Simulation summary

At the r2SCAN level, Ti_W (q = 0) in TiWHf₂C₄ [R3m] (32-atom supercell) shows a mean outward displacement of first-shell atoms from the defect site of 0.006 Å and a largest displacement of a host atom of 0.019 Å.
According to r2SCAN, V_Nb (q = 0) (site 1 of 4) in Nb₄Hf₂CN₅ [P3m1] (48-atom supercell) has a mean outward displacement of first-shell atoms from the defect site of 0.059 Å and a largest displacement of a host atom of 0.097 Å.
At the PBEsol level, a neutral Sn vacancy in L12 Ni3Sn [Pm-3m] (32-atom cell) shows a mean outward displacement of first-shell atoms from the defect site of -0.073 Å and a largest displacement of a host atom of 0.073 Å.
At the r2SCAN level, V_O (q = 0) (site 10 of 12) in TiFe₃Bi₃PbO₁₂ [P1] (40-atom supercell) (remark: not the ground state; doubtful: the result may have an error that comes from the set-up or the analysis) shows a mean outward displacement of first-shell atoms from the defect site of 0.130 Å.
At the r2SCAN level, a neutral Y-on-Al antisite (next to 10 Al) in YRuAl11 [P-1] (26-atom cell) shows a mean outward displacement of first-shell atoms from the defect site of 0.073 Å and a largest displacement of a host atom of 0.118 Å.
According to r2SCAN, V_In (q = 0) (next to 2 As and 2 P) in ordered In₀.₆₂₅Ga₀.₃₇₅P₀.₃₇₅As₀.₆₂₅ [Pmm2] (32-atom supercell) has a mean outward displacement of first-shell atoms from the defect site of -0.270 Å and a largest displacement of a host atom of 0.600 Å.
According to r2SCAN, V_Au (q = 0) (site 1 of 5) in Au₉Mg₂ [P-1] (33-atom supercell) has a mean outward displacement of first-shell atoms from the defect site of -0.054 Å and a largest displacement of a host atom of 0.091 Å.
At the r2SCAN level, V_O (q = 0) (site 7 of 7) in Ta₂ThO₇ [P-1] (40-atom supercell) shows a mean outward displacement of first-shell atoms from the defect site of -0.217 Å and a largest displacement of a host atom of 0.684 Å.
According to r2SCAN, V_Ca (q = 0) in GaAuCa₂ [P4/mmm] (32-atom supercell) has a mean outward displacement of first-shell atoms from the defect site of -0.180 Å and a largest displacement of a host atom of 1.715 Å.
According to r2SCAN, V_Pt (q = 0) (site 4 of 4) in NiPt₉Mg₂ [P4/mmm] (48-atom supercell) has a mean outward displacement of first-shell atoms from the defect site of -0.052 Å and a largest displacement of a host atom of 0.104 Å.
According to rVV10, V_Mo (q = 0) in TaMo₂TiS₈ [P-6m2] (36-atom supercell) has a mean outward displacement of first-shell atoms from the defect site of 0.035 Å and a largest displacement of a host atom of 0.354 Å.
At the r2SCAN level, Pd_Y (q = 0) (18-fold site) in AuPd₃YB [P-31m] (36-atom supercell) shows a mean outward displacement of first-shell atoms from the defect site of -0.011 Å and a largest displacement of a host atom of 0.658 Å.
According to r2SCAN, neutral B on the Zn site in Sc₂Rh₅ZnB₂ [#127] (simulation box of 40 atoms) has a mean outward displacement of first-shell atoms from the defect site of -0.119 Å and a largest displacement of a host atom of 0.125 Å.
According to r2SCAN, V_In (q = 0) (site 1 of 2) in AlIn₂Sc₃N₆ [Pmm2] (48-atom supercell) has a mean outward displacement of first-shell atoms from the defect site of 0.098 Å and a largest displacement of a host atom of 0.126 Å.
At the r2SCAN level, Pt_Ga (q = 0) in GaPtRh₆ [C2/m] (32-atom supercell) shows a mean outward displacement of first-shell atoms from the defect site of 0.019 Å and a largest displacement of a host atom of 0.045 Å.
According to r2SCAN, a neutral Sc vacancy in Mg2ScSbO6 [R3] (40-atom cell) has a mean outward displacement of first-shell atoms from the defect site of 0.139 Å and a largest displacement of a host atom of 0.336 Å.